DFT results

We ran PBEsol on HSE06 geometries on an O vacancy (charge 0; 1.5 Å into the amorphous HfO2 from the SiO2/HfO2 interface nearest the channel's upper face; nearest its centre are Hf at 1.9 Å, Hf at 2.0 Å and Hf at 2.0 Å) in a stack of HfO2/SiO2/Si(110) (remark: atoms' shifts narrowly missed their lab check; one small model of the interface) and found that its defect-induced Si 2p BE shift in the initial-state approximation (one atom, 3.4 Å from the defect center) is 0.13 eV, its defect-induced O 1s BE shift in the initial-state approximation (one atom, 3.6 Å from the defect center) is -0.14 eV, its defect-induced Hf 4f BE shift in the initial-state approximation (one atom, 3.8 Å from the defect center) is 0.00 eV, its defect-induced Si 2p BE shift in the initial-state approximation (one atom, 3.8 Å from the defect center) is 0.13 eV and its defect-induced O 1s BE shift in the initial-state approximation (one atom, 3.9 Å from the defect center) is -0.09 eV.